First-principles data

We ran HISS on interstitial H near the interface of Si4O5N2 on Si(001) (2.4 Å into the Si from interface 1, bonded to 2 Si at charge +1, bonded to 1 Si at charge -1) (remark: one site in one model; its depth differs with its charge; the same calculation in HSE06 missed its lab check) and found that its E<sub>t</sub> − E<sub>v</sub> (+1/-1), Si is 1.12 eV.
When a regular Si-Si bond with added N near the interface of nitrided SiO2 on Si(001) (1.2 Å into the Si from interface 1) is calculated with HSE06 (remark: one site in one model; this method missed its lab check), the E<sub>t</sub> − E<sub>v</sub> (0/-1), Si is 0.25 eV.
We ran HISS on substitutional N on the Si site with added H near the Al<sub>2</sub>O<sub>3</sub>/Si(001) interface (d = 3.5 Å into Si, interface 1: upper Si(001)/Al<sub>2</sub>O<sub>3</sub>) (remark: one site in one model; one charge is only metastable; the passivant doesn't stay bonded at the defect; the same calculation in HSE06 missed its lab check) and found that its E<sub>t</sub> − E<sub>v</sub> (+1/0), Si is -0.22 eV, its E<sub>t</sub> − E<sub>v</sub> (0/-1), Si is 1.89 eV and its E<sub>t</sub> − E<sub>v</sub> (0/-2), Si is 1.67 eV.
We ran HSE06 on a •Si≡Si_2O centre near the interface of Si(001)/SiO<sub>2</sub>/Al:HfO<sub>2</sub> (in the silicon layer, 0.5 Å away from interface 4 with SiO<sub>2</sub>, bottom (001) face) (remark: one site in one model; this method failed its lab check) and found that its E<sub>t</sub> − E<sub>v</sub> (+1/0), Si is 0.27 eV, its E<sub>C</sub> − E<sub>t</sub> (+1/0, Si) is 0.85 eV, its E(+1/0) − E<sub>V</sub>, with E<sub>V</sub> of amorphous HfO<sub>2</sub> is 3.83 eV, its trap depth below the conduction band of amorphous HfO<sub>2</sub>, +1/0 transition is 1.72 eV, its E(+1/0) − E<sub>V</sub>, with E<sub>V</sub> of amorphous SiO<sub>2</sub> is 4.08 eV and its trap depth below the conduction band of amorphous SiO<sub>2</sub>, +1/0 transition is 3.39 eV.
We ran HISS on vacant N site near the junction of Si<sub>3</sub>N<sub>4</sub> with the (001) surface of Si (d = 3.2 Å from interface 1 into a-Si<sub>3</sub>N<sub>4</sub>, local coordination 3 × Si) (remark: one site in one model; the defect moves or rebonds away from this site; the same calculation in HSE06 missed its lab check) and found that its E<sub>t</sub> − E<sub>v</sub> (+1/-1), Si is 0.77 eV.
We ran HISS on an O vacancy near the interfaces of Hf<sub>0.5</sub>Zr<sub>0.5</sub>O<sub>2</sub> over SiO<sub>2</sub> on Si(001) (0.9 Å into the amorphous Hf0.5Zr0.5O2 from interface 3, the second interface of SiO2 with Hf0.5Zr0.5O2, at a site bonded to 1 Si + 2 Zr) (remark: one site in one model; the glass itself may hold the carrier; includes a wider rearrangement of the stack; not converged with the cell's size; a lower structure may be missing; the same calculation in HSE06 missed its lab check) and found that its E<sub>t</sub> − E<sub>v</sub> (+2/0), Si is 0.86 eV.
We ran HSE06 on interstitial H near the interface of HfO2 on Si(001) (2.2 Å into the amorphous HfO2 from interface 1, the upper (001) face of Si against HfO2, bonded to 1 O at charge +1, bonded to 1 Hf + 1 Si at charge -1) (remark: one site in one model; one charge is only metastable; its depth differs with its charge; this method missed its lab check) and found that its E<sub>t</sub> − E<sub>v</sub> (+1/-1), Si is 1.35 eV, its E<sub>C</sub> − E<sub>t</sub> (+1/-1, Si) is -0.22 eV, its E(+1/-1) − E<sub>V</sub>, with E<sub>V</sub> of amorphous HfO<sub>2</sub> is 3.60 eV and its trap depth below the conduction band of amorphous HfO<sub>2</sub>, +1/-1 transition is 1.96 eV.